- AlCrZrC [P-6m2, No. 187], neutral Al monovacancy (18-fold site), 32-atom supercell, elemental reference states: SevenNet-0 (machine-learned potential) defect formation energy 2.7 eV
- Al5InAs6 [R3, No. 146], neutral In self-interstitial, 24-atom supercell, elemental reference states: MS0 (remark: doubtful: it includes the strain energy of another functional's geometry) defect formation energy 3.9 eV
- In8Au5Sb2 [Cm, No. 8], neutral In monovacancy (site 4 of 8), 45-atom supercell, elemental reference states: HSE06 hybrid DFT (remark: doubtful: it includes the strain energy of another functional's geometry) defect formation energy 0.1 eV
- In3AgRh2Y3 [P31m, No. 157], neutral antisite Y on the Rh sublattice, 27-atom supercell, elemental reference states: r2SCAN meta-GGA defect formation energy 2.5 eV
- HfZr3Zn8 [P3m1], neutral Zr vacancy (next to 3 Hf, 12 Zn and 1 Zr), 36-atom cell, from the pure elements: HSE06 hybrid DFT (remark: doubtful: it includes the strain energy of another functional's geometry) defect formation energy 1.6 eV
- Sn4CuPd [Fmmm, No. 69], neutral antisite Cu on the Sn sublattice, 24-atom supercell, elemental reference states: PET-MAD-S 1.6 (machine-learned potential) defect formation energy 0.2 eV
- TaNb2W5 [I4/mmm], neutral W vacancy (next to 4 Nb, 2 Ta and 2 W), 32-atom cell, from the pure elements: MS0 (remark: doubtful: it includes the strain energy of another functional's geometry) defect formation energy 3.7 eV
- GaIn6N7 [R-3, No. 148], neutral In monovacancy, 28-atom supercell, elemental reference states: DFT (PBEsol) defect formation energy 3.6 eV
- Pt3Ca4 [R-3m, No. 166], neutral Pt self-interstitial, 28-atom simulation cell, Pt-rich chemical potentials: r2SCAN+SOC (remark: doubtful: it includes the strain energy of another functional's geometry) defect formation energy -0.9 eV
- Ti5O [C2/c, No. 15], neutral Ti monovacancy (site 1 of 3), 36-atom simulation cell, Ti-rich chemical potentials: DFT (PBEsol) defect formation energy 2.8 eV
- Sc4In2AlN7 [Imm2], neutral N vacancy (site 4 of 7), 28-atom cell, from the pure elements: DFT (PBEsol) defect formation energy 2.9 eV
- SnZn8Mg3 [P3m1, No. 156], neutral antisite Mg on the Zn sublattice (site 2 of 4), 36-atom supercell, elemental reference states: vdW-DF2 (remark: doubtful: it includes the strain energy of another functional's geometry) defect formation energy 0.0 eV
- ordered Cd0.75Zn0.25S0.5Te0.5 [Pmm2, No. 25], neutral antisite Te on the Cd sublattice (next to 4 S), 32-atom supercell, elemental reference states: HSE06 hybrid DFT (remark: doubtful: it includes the strain energy of another functional's geometry) defect formation energy 3.6 eV
- TlAgNa2F6 [R3, No. 146], neutral antisite Tl on the Ag sublattice, 40-atom supercell, elemental reference states: DFT-LDA (remark: doubtful: it includes the strain energy of another functional's geometry) defect formation energy -1.9 eV
- Ga4In3P3As4 [R3m, No. 160], neutral antisite In on the Ga sublattice (site 4 of 4), 42-atom supercell, elemental reference states: HSE06 hybrid DFT (remark: doubtful: it includes the strain energy of another functional's geometry) defect formation energy 0.3 eV
- Ni5Rh3 [I-4m2, No. 119], neutral Ni monovacancy (next to 6 Ni and 6 Rh), 32-atom simulation cell, Rh-rich chemical potentials: r2SCAN meta-GGA defect formation energy 1.7 eV
- MnCaGe2O7 [C2, No. 5], neutral O monovacancy (site 2 of 4), 33-atom supercell, elemental reference states: r2SCAN+rVV10 defect formation energy 3.7 eV
- IrBa2O6 [Fm-3m, No. 225], neutral Ba self-interstitial, 72-atom supercell, elemental reference states: r2SCAN meta-GGA (remark: doubtful) defect formation energy -4.9 eV
- Cu3GeTe4 [I-42m, No. 121], neutral He interstitial, 32-atom supercell, elemental reference states: r2SCAN meta-GGA defect formation energy 0.7 eV
- SnAl5Ca2Sr3 [P-6m2, No. 187], neutral Ca monovacancy, 33-atom supercell, elemental reference states: PET-OMAD-S (machine-learned potential) defect formation energy 1.2 eV
- CaScSb [P4/nmm], neutral Sb vacancy, 24-atom cell, from the pure elements: PET-OMat-S (machine-learned potential) defect formation energy 3.6 eV
- ordered Hf0.5Ti1.5C [P63/mmc, No. 194], neutral H interstitial, 48-atom supercell, elemental reference states: DFT (PBEsol) defect formation energy -0.8 eV
- ordered ZnS0.5Se0.5 [Pm, No. 6], neutral antisite Se on the S sublattice (site 3 of 4), 32-atom supercell, elemental reference states: r2SCAN+D4 (remark: doubtful: it includes the strain energy of another functional's geometry) defect formation energy 0.3 eV
- ordered Cs0.5Rb0.5Te0.5Se0.5 [P3m1, No. 156], neutral Te self-interstitial, 36-atom supercell, elemental reference states: DFT (PBEsol) defect formation energy 0.6 eV
- VKCl6 [F-43m, No. 216], neutral K monovacancy, 32-atom supercell, elemental reference states: r2SCAN+rVV10 defect formation energy 5.5 eV
- Ti2VCN2 [I4/mmm], neutral V vacancy, 30-atom cell, from the pure elements: PET-MAD-S 1.6 (machine-learned potential) defect formation energy 3.4 eV
- Ti5C4O [R-3m], neutral C vacancy (site 2 of 2), 40-atom cell, from the pure elements: r2SCAN meta-GGA defect formation energy 1.0 eV
- Pd6PtCr [P4/mmm, No. 123], neutral Pd monovacancy (site 1 of 2), 32-atom supercell, elemental reference states: r2SCAN+rVV10 (remark: doubtful: it includes the strain energy of another functional's geometry) defect formation energy 1.6 eV
- ordered In0.5Ga0.5S0.125Se0.875 [Cm, No. 8], neutral In monovacancy (site 2 of 4), 48-atom supercell, elemental reference states: rVV10 (remark: doubtful: it relaxed to a cell whose proportions differ from the given one's by over 8%) defect formation energy 2.0 eV
- Ga2Zn3Se6 [R3, No. 146], neutral Ga monovacancy (site 1 of 2), 44-atom supercell, elemental reference states: r2SCAN+D4 defect formation energy 4.6 eV
- CrLi2O2F [P-3m1, No. 164], neutral F monovacancy, 24-atom supercell, elemental reference states: N12 (remark: not the ground state) defect formation energy 6.5 eV
- ordered Sc0.5Al0.5N [Pmc21, No. 26], neutral Al self-interstitial, 32-atom supercell, elemental reference states: PET-OMat-S (machine-learned potential) (remark: doubtful: it relaxed to a cell whose proportions differ from the given one's by over 8%) defect formation energy 4.5 eV